- KSiBO4 (P31c): r²SCAN heat of formation -2.72 eV atom⁻¹
- MnTaAsO2 (Cmcm): r²SCAN ρ_calc 7.54 g/cm3, decomposition energy (negative if stable) 121 meV per atom, cohesive energy E_c 5.76 eV atom⁻¹, density of states at the Fermi level 0.03 per eV per atom
- NaAuSe2 (P21/c): r2SCAN+rVV10 calculated direct band gap 1.20 eV
- Hg5As2 (I213): HSE06+D3 heat of formation 0.14 eV atom⁻¹
- Ca2Y2S5 (C2/m): PBE calculated direct band gap 1.63 eV
- CsAg2F7 (Pbcn): r²SCAN volume 18.9 A^3/atom
- RuPSe (P21/c): an optimally tuned hybrid (PBE-based) tuned fraction of short-range exact exchange 6.4 %, spatial spread of the Wannier orbital on which the hybrid functional is tuned 2.28 Å²
- Ca2MnTeO6 (P21/c): r2SCAN+U ρ_calc 4.89 g/cm3, decomposition energy (negative if stable) -11 meV per atom
- TbAgS2 (P-421m): HSE06 (remark: 4f levels left out) calculated band gap 2.19 eV
- AgTiF6 (I4/mmm): r²SCAN ρ_calc 3.30 g/cm3, cohesive energy E_c 4.35 eV atom⁻¹
- Re4OsAl3 (P4/mmm): r²SCAN volume 14.1 A^3/atom
- Ba2YBiO6 (R-3): r2SCANh calculated band gap 3.75 eV
- Tl3Ni2MnCl9 (Cmmm): r2SCAN+U+rVV10 calculated band gap 2.63 eV
- SrAc2ThO6 (P-3m1): r²SCAN volume 17.2 A^3/atom
- GdAu (Cmcm): r²SCAN net spin moment 0.00 Bohr magnetons per atom
- Na4CrSe2Br3 (R-3m), pair: Br Se: PET-OMATPES, in a cluster expansion on structures that the potential relaxed and DFT didn't (remark: or higher) order–disorder temperature T_OD from a cluster expansion (CE) of ML-potential energies 4000 K, complete disordering temperature (MLIP-based cluster expansion) 4000 K